Simulation summary

## Na2Li2PdO4 [C2/m]
HSE06 hybrid DFT results
calculated least direct gap: 2.76 eV
calculated band gap with spin-orbit coupling: 2.61 eV

## KZnPd2F8 [P-1]
r2SCAN meta-GGA results
calculated least direct gap: 0.20 eV

## Rb₃K₃CrI₈ [C2/m]
r2SCAN+U+rVV10 results
calculated least direct gap: 1.27 eV
calculated band gap with spin-orbit coupling: 1.20 eV

## Na₃La₂YS₆ [C2/m]
HSE06 hybrid DFT results
calculated least direct gap: 3.55 eV
calculated band gap with spin-orbit coupling: 3.35 eV

## SrMgPaN₃ [P2₁/m]
r2SCAN meta-GGA results
calculated least direct gap: 2.33 eV
calculated band gap with spin-orbit coupling: 2.06 eV

## FrPdIO₆ [P312]
HSE06 hybrid DFT results
calculated least direct gap: 3.28 eV
calculated band gap with spin-orbit coupling: 3.22 eV
calculated least direct gap with spin-orbit coupling: 3.22 eV

## KCaAlF₆ [Imma]
HSE06 hybrid DFT results
calculated least direct gap: 9.28 eV
calculated band gap with spin-orbit coupling: 9.17 eV

## BiInS [C2/m]
HSE06 hybrid DFT results
calculated least direct gap: 0.96 eV
calculated band gap with spin-orbit coupling: 0.40 eV
calculated least direct gap with spin-orbit coupling: 0.40 eV

## CsRbZnSn [P2₁/m]
HSE06 hybrid DFT results
calculated least direct gap: 0.85 eV
calculated band gap with spin-orbit coupling: 0.85 eV
calculated least direct gap with spin-orbit coupling: 0.85 eV

## Cu₂TiTe₃ [C2/m]
HSE06 hybrid DFT results
calculated least direct gap: 0.55 eV
calculated band gap with spin-orbit coupling: 0.32 eV
calculated least direct gap with spin-orbit coupling: 0.48 eV

## Sm(NO₃)₃·6H₂O [P-1]
HSE06 hybrid DFT results
remark: 4f levels left out
calculated least direct gap: 5.39 eV

## KCrW2O8 [P-3m1]
r2SCAN+U results
calculated least direct gap: 3.52 eV
calculated band gap with spin-orbit coupling: 3.32 eV

## TiS₂ [R-3m]
GW (G0W0@HSE06) results
calculated least direct gap: 1.31 eV
quasiparticle weight at valence top: 0.75
quasiparticle weight at conduction bottom: 0.72

## CuMg₂O₃ [C2/m]
HSE06 hybrid DFT results
calculated least direct gap: 3.60 eV

## CsK₂Fe₃(P₂O₇)₂Cl [P-1]
HSE06 hybrid DFT results
calculated least direct gap: 3.96 eV

## Ba₃Er₄O₉ [R32]
HSE06 hybrid DFT results
remark: 4f levels left out
calculated least direct gap: 4.76 eV

## Zr₂Ru₃Bi₂ [R3m]
HSE06 hybrid DFT results
calculated least direct gap: 0.64 eV
calculated band gap with spin-orbit coupling: 0.64 eV
calculated least direct gap with spin-orbit coupling: 0.64 eV

## Na₃Ca₂EuBiSb₂ [Amm2]
r2SCAN+rVV10 results
calculated least direct gap: 0.31 eV
calculated band gap with spin-orbit coupling: 0.07 eV

## Na₃MnSiO₄(CO₃) [P2₁/m]
HSE06 hybrid DFT results
calculated least direct gap: 3.52 eV

## Ba₃ScAs₃ [P2₁/c]
r2SCAN+rVV10 results
calculated least direct gap: 1.59 eV

## K₂CuAsBr₆ [Fm-3m]
HSE06 hybrid DFT results
calculated least direct gap: 2.31 eV
calculated band gap with spin-orbit coupling: 0.90 eV

## Cu₃TaSe₂S₂ [Cmm2]
HSE06 hybrid DFT results
calculated least direct gap: 3.15 eV
calculated band gap with spin-orbit coupling: 2.57 eV
calculated least direct gap with spin-orbit coupling: 3.13 eV

## Cs₃TeO₄Cl [P-43m]
HSE06 hybrid DFT results
calculated least direct gap: 4.91 eV
calculated band gap with spin-orbit coupling: 4.86 eV
calculated least direct gap with spin-orbit coupling: 4.86 eV

## MnNpF₆ [Fm-3m]
r2SCAN+U results
calculated least direct gap: 2.57 eV
calculated band gap with spin-orbit coupling: 2.55 eV

## BaLa2S4 [I-42d]
HSE06 hybrid DFT results
calculated least direct gap: 3.05 eV
calculated band gap with spin-orbit coupling: 3.01 eV

## KGdCuO₃ [C2/m]
r2SCAN+U results
calculated least direct gap: 1.90 eV

## Na2ErScTe4 [P2/m]
HSE06 hybrid DFT results
remark: 4f levels left out
calculated least direct gap: 1.57 eV
calculated band gap with spin-orbit coupling: 1.27 eV
calculated least direct gap with spin-orbit coupling: 1.27 eV

## LiYb₄AuO₈ [Cmmm]
HSE06 hybrid DFT results
calculated least direct gap: 3.84 eV

## C₇H₅I₂O₂Re [C2/m]
HSE06 hybrid DFT results
calculated least direct gap: 2.95 eV
calculated band gap with spin-orbit coupling: 2.78 eV
calculated least direct gap with spin-orbit coupling: 2.84 eV

## Er3O2F5 [Pnma]
HSE06 hybrid DFT results
remark: 4f levels left out
calculated least direct gap: 7.49 eV

## NaRaTaSe4 [P21/m]
r2SCAN+rVV10 results
calculated least direct gap: 2.20 eV
calculated band gap with spin-orbit coupling: 2.12 eV

## Ag2SiS3 [Cc]
HSE06 hybrid DFT results
calculated least direct gap: 2.55 eV
calculated band gap with spin-orbit coupling: 2.47 eV